DFT results

DFT (PBEsol) run on AlPt2SbTi2 (space group I-42d, No. 122) finished: magnetic moment = 0.00 μB/atom
r2SCAN+rVV10 run on BrDyI3In (space group P-1, No. 2) (remark: 4f moments left out) finished: magnetic moment = 0.00 μB/atom
DFT (r2SCAN) run on C8Hf13Zr4 (space group P3m1, No. 156) finished: magnetic moment = 0.00 μB/atom
DFT (r2SCAN) run on CaRe4Si2 (space group Cmmm, No. 65) finished: magnetic moment = 0.00 μB/atom
DFT (r2SCAN) run on Cu2Pd3 (space group I4/mmm, No. 139) finished: magnetic moment = 0.00 μB/atom
DFT (r2SCAN) run on B6GeMg2Ni20 (space group Fm-3m, No. 225) finished: magnetic moment = 0.00 μB/atom
DFT (r2SCAN) run on AgScTe3Zn (space group R3m, No. 160) finished: magnetic moment = 0.00 μB/atom
DFT (r2SCAN) run on ZnAl4ZrN6 (space group Cm) finished: magnetic moment = 0.00 μB/atom